1. rearranged form of bare β-Si3N4(0001), one impact of a neutral 5 eV O atom, incident along the normal, aimed at a point 0.1 Å from the highest Si atom, on a line that passes 0.10 Å from Si 0.6 Å below the top and 1.66 Å from N at the top, slab at 0 K, depths below the host's highest atom, negative above it: r2SCAN molecular dynamics (remark: the total energy wasn't well conserved; one trajectory, not a mean) E_k(slab) after 1.1 fs 0.00 eV, E_k(slab) after 9.1 fs 0.00 eV, E_k(slab) after 16.9 fs 0.05 eV, E_k(slab) after 24.5 fs 0.25 eV, E_k(slab) after 28.3 fs 1.19 eV, E_k(slab) after 40.3 fs 2.09 eV
2. clean Si(100) surface with the p(2×2) buckled-dimer reconstruction, one impact of a neutral 25 eV Ar atom, impact at θ_i = 75°, aimed 1.56 Å off the topmost Si and 1.55 Å off Si lying 0.7 Å below the top, slab held at 0 K, depths counted downward from the highest host atom, negative above it: r2SCAN molecular dynamics (remark: one trajectory, not a mean) E_k(slab) after 1.2 fs 0.00 eV, E_k(slab) after 7.1 fs 0.00 eV, E_k(slab) after 13 fs 0.00 eV, E_k(slab) after 18.9 fs 0.00 eV, E_k(slab) after 24.8 fs 0.00 eV, E_k(slab) after 30.7 fs 0.00 eV
3. fluorinated (-111) facet of m-HfO2 carrying 18.3 F per nm², one impact of a neutral 50 eV Ar atom, impinging along the normal, lateral distances 1.88 Å to F raised 1.8 Å above the top and 1.18 Å to F raised 1.2 Å above the top, 0 K slab, depths referenced to the host's top atom (positive below, negative above): r2SCAN molecular dynamics (remark: one trajectory, not a mean) E_k(slab) after 0.8 fs 0.00 eV, E_k(slab) after 5 fs 0.00 eV, E_k(slab) after 9.2 fs 0.01 eV, E_k(slab) after 13.5 fs 0.40 eV, E_k(slab) after 18.3 fs 4.88 eV, E_k(slab) after 23.7 fs 13.90 eV
4. bare (100) face of Si0.5Ge0.5 reconstructed into a p(2×2) pattern of tilted dimers, one impact of a neutral 50 eV Ar atom, incident at 30° from the normal, on a line that passes 1.60 Å from Ge 1.5 Å below the top and 0.75 Å from Ge 2.9 Å below the top, slab at 0 K, depths below the host's highest atom, negative above it: r2SCAN molecular dynamics (remark: one trajectory, not a mean) E_k(slab) after 166.2 fs 5.24 eV, E_k(slab) after 502.2 fs 4.54 eV